DFT results

compound & system & theory & remark & result \\
\hline
free-standing HfO$_2$ slab (parent phase: monoclinic P21/c, orientation: (011), cation layers: 7) & bare & r²SCAN+rVV10 & not checked against measurements & cation Bader charge averaged over cation layer 7 (layer 1 at the face with the higher vacuum level) 2.58 e \\
polar o-phase (Pca21) ZrO$_2$ (011) film with 8 layers of metal ions and vacuum on both sides & polar axis c, with 1 NH3 taken up on each face per 38 Å² cell & r²SCAN+rVV10 & not checked against measurements; it may have no barrier to the lower form; only metastable & average cation Bader charge in cation layer 7 (counted from the positive polar surface) 2.67 e; average cation Bader charge in cation layer 8 (counted from the positive polar surface) 2.64 e \\
free-standing Hf$_{0.5}$Zr$_{0.5}$O$_2$ slab (parent phase: monoclinic P21/c, orientation: ($\bar{1}$11), cation layers: 8) & Hf and Zr in alternate planes, in-plane lattice relaxed, with areas as cut, bare & r²SCAN+rVV10 & not checked against measurements & cation Bader charge averaged over cation layer 7 (layer 1 at the face with the higher vacuum level) 2.67 e; cation Bader charge averaged over cation layer 8 (layer 1 at the face with the higher vacuum level) 2.63 e \\